DFT results

EAM (force field) predicts that Co2Cu3Al2 (No. 160) ((0001) biaxial strain, ε = +0.5%) has an E(ε) − E(0) of 0.315 meV atom⁻¹ and a mean biaxial stress (tension positive) of 0.784 GPa.
PBE gives MgZrOs2C4 (No. 99) an E_form of 0.3 eV per atom.
PBEsol gives ZrTi3Si4 (No. 6) a cell volume per atom of 15 A^3/atom.
r2SCAN gives alpha-LiH2N (I-4) (-4.5% biaxial strain in the (110) plane) a lattice parameter c of 9.810 Å, a ρ_calc of 1.298 g cm⁻³, an average nearest-neighbor distance ⟨dNN⟩ of 1.273 Å, a smallest first-neighbour distance of hydrogen of 1.016 Å, a distance from hydrogen to the furthest atom in its first coordination sphere of 1.020 Å and a lattice strain perpendicular to the (110) planes of 3.005 %. As measured, unstrained LiH2N (I-4) has a density of 1.18 g/cm³ (given as specific gravity). As measured, unstrained LiH2N (α, tetragonal, I-4) has a = 5.032, c = 10.256 Å.
PBEsol+D3(BJ) predicts that AlPN2 (No. 187) has a D(E) averaged from about 0.2 eV below to about 0.2 eV above EF of 0.381 states/eV per atom.
PBE gives Mn3Ni3Cd2C2 (No. 99) a ρ_calc of 8.181 g cm⁻³, an average nearest-neighbor distance ⟨dNN⟩ of 2.096 Å, a unit-cell parameter a of 3.915 Å, a lattice parameter c of 7.811 Å and an average distance from the Mn site to its 2 nearest neighbors of 1.960 Å.
LDA predicts that ε-FeSi (No. 198) (at 4 gigapascals) (remark: doubtful: the gap is so narrow that the bands may be crossed or inverted) has a calculated VBM–CBM gap of 0.1 eV. In the lab, FeSi (cubic, P213) at ambient pressure shows a band gap of 0.06 eV (approximate, below 100 K; gap closes at higher temperature).
PBE predicts that MnFeAs (P-62m) (+0.75% biaxial strain in the (10-10) plane) (remark: doubtful: the result may have an error that comes from the set-up or the analysis) has an average nearest-neighbor distance ⟨dNN⟩ of 2.429 Å.